## monoclinic Mg3Se2Te (space group No. 9)
HSE06 hybrid DFT results
calculated bandgap: 3.2 eV